When the (110) surface of MgYCu2 (Fm-3m) (11.6 Å film) is calculated with PBEsol, the specific surface energy is 1.2 J/m^2.